1. Ca2FeRuB2 (#115): r2SCAN+rVV10 net magnetic moment 0.33 μB/atom
2. GeTe2 (I-42d): r2SCAN+rVV10 density 5.36 g/cm³, energy above competing phases 25 meV/atom, cohesive energy 3.04 eV/atom
3. Ta3SiTe6 (#62): r2SCAN elongation of the equilibrium shape 1.05, share of the equilibrium shape on its main form of face 83 %
4. NaSr2IO6 (#14): HSE06 calculated least direct gap 4.97 eV
5. Na2ZrO3 (#12), (131) face: r2SCAN surface energy 0.83 J/m2
6. InP3O9 (#2): HSE06 calculated band gap 6.80 eV; vs lab value: InP3O9 (phase not stated): band gap = 5.6 eV
7. AgZnGaTe3 (I-42d): HSE06 calculated band gap 1.38 eV
8. VMoSi4 (P2): r2SCAN density 5.55 g/cm³, energy above competing phases 15 meV/atom, cohesive energy 5.27 eV/atom, states at Fermi level 0.35 per eV per atom
9. ordered CuGa0.5Al0.5Te2 (#121): r2SCAN+rVV10 volume 26.9 Å³/atom
10. GaSn2Bi (I-42d): r2SCAN elongation of the equilibrium shape 1, flatness of the equilibrium shape 1.041, mean surface energy of the equilibrium shape 0.48 J/m², formation energy of a 5 nm particle 0.169 eV per atom, sphericity of the equilibrium shape 0.92
11. CsBeAsO4 (#33), (100) face: r2SCAN surface energy 0.44 J/m2
12. Sc4TiN5 (#139), (110) face: r2SCAN work function 2.61 eV
13. Sr23MgHf4O32 (#65): r2SCAN bulk modulus 94 GPa
14. ordered ZnGa0.125Al1.875O4 (#166): r2SCANh formation energy -2.88 eV/atom
15. η-Hf3N2 (R-3m): PBEsol shear modulus 142 GPa, Young's modulus 350 GPa
16. SbBO3 (#15): r2SCAN+rVV10 density 4.40 g/cm³, energy above competing phases 87 meV/atom, cohesive energy 5.43 eV/atom
17. TiReB (#63), (010) face: RPA, on RPBE's structures adsorption energy of CO in the RPA -3.09 eV
18. tetragonal LiLuF4: HSE06 calculated band gap 9.96 eV; vs lab value: band gap = 11.0 eV (scheelite)
19. MgBeTe2 (#122): HSE06 calculated least direct gap 2.87 eV, calculated band gap with spin-orbit coupling 2.58 eV
20. Sc4SiTe3 (P2/c): r2SCAN+rVV10 elongation of the equilibrium shape 1.05, flatness of the equilibrium shape 1.04, share of the equilibrium shape on its main form of face 51 %, mean surface energy of the equilibrium shape 0.72 J/m², formation energy of a 5 nm particle -1.101 eV per atom, sphericity of the equilibrium shape 0.85
21. LiMg2Ag2 (#63), (101) face: r2SCAN surface energy 0.92 J/m2
22. PtBe7Sn8As16 (#82): r2SCANh largest atomic moment 0.15 μB, magnetisation 0.01 T
23. KTlCO3 (C2/c): r2SCAN+rVV10 volume 15.8 Å³/atom
24. Sn3O4 (P21/c), interstitial As: the study of a defect in DD-RSH-CAM (with r2SCAN+rVV10's lattice and size correction) defect's donor level by DD-RSH-CAM, below the conduction-band bottom 1.58 eV, defect's acceptor level by DD-RSH-CAM, above the valence-band top 1.90 eV, defect's deepest level by DD-RSH-CAM, from the nearer band edge 1.33 eV
25. Sr2GeO4 (#33), Mg interstitial (Mg_i): r2SCAN, against HSE06's band edges defect's deepest level, from the nearer band edge 1.49 eV
26. PrCuSe2 (#14): r2SCAN bulk modulus 66 GPa
27. BaZnBe2O4 (#190): HSE06 calculated least direct gap 4.38 eV, calculated band gap with spin-orbit coupling 4.36 eV, density 4.91 g/cm³, energy above competing phases 45 meV/atom
28. UCu5Al7 (#44): r2SCAN root-mean-square Fermi velocity 4.48 10⁵ m/s, plasma frequency along a 3.82 eV, plasma frequency along b 3.19 eV, plasma frequency along c 2.88 eV
29. EuMg2Ag (#63), (010) face: r2SCAN adsorption energy of whole NH3 in r2SCAN -0.75 eV
30. Fe8Co (#139), (631) face: r2SCAN work function 4.12 eV
31. SrCd15Be8O24 (P1): r2SCANh calculated band gap 2.08 eV
32. Mg3Ag4In (#166): r2SCAN formation energy -0.19 eV/atom